[DFT (r2SCAN)] tetragonal La₂MnRh₃P₄ (P4̄m2, no. 115): occupation n_5d per La atom = 2.3, EF-referenced center of mass of the occupied La 5d partial DOS = -3.11 eV, occupation n_4f per La atom = 0.2, EF-referenced center of mass of the occupied La 4f partial DOS = -2.04 eV, occupation n_3d per Mn atom = 5.6, EF-referenced center of mass of the occupied Mn 3d partial DOS = -3.11 eV
[DFT (r2SCAN)] orthorhombic Sc₃Ru (Immm, no. 71): enthalpy of formation = -0.35 eV/atom
[DFT (r2SCAN)] tetragonal ScW₂Tc₃ (P4/mmm, no. 123): imaginary dielectric function ε2 (interband only) at 3 eV = 29, imaginary dielectric function ε2 (interband only) at 5 eV = 18
[DFT (r2SCAN)] Ti4CrAl3 (P4/mmm): magnetization M = 0.04 μB per atom
[DFT (r2SCAN)] Ta2MnFeIr2Zn2 (P-4m2): zz component of the Ta electric-field-gradient tensor in its principal axis system = -4.40 ×10²¹ V/m², EFG asymmetry (Ta) = 0.68, size of the Ta NMR quadrupolar coupling CQ = 337 MHz, maximum tantalum nuclear quadrupole resonance (NQR) frequency = 68.7 MHz, zz component of the Mn electric-field-gradient tensor in its principal axis system = 1.14 ×10²¹ V/m², EFG asymmetry (Mn) = 0.00
[DFT (r2SCAN)] hexagonal Hf₆CrBi₂ (P6̄2m, no. 189): incompressibility = 107 GPa
[DFT (r2SCAN)] tetragonal Y₄Ni₂Pd (I4̄2d, no. 122): enthalpy of formation = -0.40 eV/atom
[DFT (r2SCAN)] rhombohedral La₃Ni₈Sn (R3m, no. 160), Mössbauer signal from 119Sn nuclei: chemical isomer shift of tin relative to SnO₂ or CaSnO₃ = 1.96 mm/s, Sn Mössbauer ΔEQ = -0.05 mm/s, zz component of the Sn electric-field-gradient tensor in its principal axis system = 0.66 ×10²¹ V/m², EFG asymmetry (Sn) = 0.00
[DFT (r2SCAN)] tetragonal Sr₄LaZn₅ (P4/mmm, no. 123): Bader partial charge averaged over Sr sites = 1.23 e, Bader partial charge averaged over La sites = 1.13 e, Bader partial charge averaged over Zn sites = -1.21 e
[DFT (r2SCAN)] cubic CuNi₄InSe₈ (F4̄3m, no. 216): elastic stiffness C11 = 102 GPa, elastic stiffness C12 = 70.1 GPa, elastic stiffness C44 = 38.2 GPa
[r²SCAN+rVV10] hexagonal K₆MnTe₄ (P6₃mc, no. 186): occupation n_5p per Te atom = 5.3, VBM-referenced center of mass of the occupied Te 5p partial DOS = -1.09 eV
[DFT (r2SCAN)] orthorhombic LiCu₂O₃ (Pmmn, no. 59): imaginary dielectric function ε2 (interband only) at 0.5 eV = 6.7, imaginary dielectric function ε2 (interband only) at 0.75 eV = 8.6, imaginary dielectric function ε2 (interband only) at 1 eV = 1.0, imaginary dielectric function ε2 (interband only) at 1.25 eV = 1.7, imaginary dielectric function ε2 (interband only) at 1.5 eV = 5.0, imaginary dielectric function ε2 (interband only) at 2 eV = 8.7
[DFT (r2SCAN)] monoclinic CrTi₄Se₈ (C2/m, no. 12): mean Bader atomic volume of chromium = 11.4 Å3, mean Bader atomic volume of titanium = 9.8 Å3, mean Bader atomic volume of selenium = 27.9 Å3
[r²SCAN+rVV10] monoclinic K₃GdAt₆ (C2, no. 5): zz component of the Gd electric-field-gradient tensor in its principal axis system = 1.98 ×10²¹ V/m², EFG asymmetry (Gd) = 0.81, size of the Gd NMR quadrupolar coupling CQ = 60.9 MHz, maximum gadolinium nuclear quadrupole resonance (NQR) frequency = 33.6 MHz
[DFT (r2SCAN)] tetragonal TaZn₂In (P4/mmm, no. 123): unscreened Drude plasma energy = 5.03 eV, unscreened plasma energy (minimum over polarisation directions) = 4.96 eV, lowest plasmon energy = 14.67 eV, solar-weighted absorptance of an optically thick sample = 50 %, T_lum (film thickness 10 nm) = 20 %, width of the energy range where the principal components of Re ε differ in sign = 0.00 eV
[DFT (r2SCAN)] tetragonal Sr₂Ca₂In₂N (I4₁/amd, no. 141) (remark: metallic, and in good metals electrons carry most of the heat): electronic thermal conductivity κe at 300 K estimated using the Wiedemann-Franz law = 13 W/(m·K), Pugh ratio (K/G) = 1.31, longitudinal sound velocity vL = 4.44 km/s, transverse sound velocity = 2.73 km/s, vm = 3.01 km/s, Debye characteristic temperature = 297 K, minimum lattice thermal conductivity κ_min = 0.60 W/(m·K)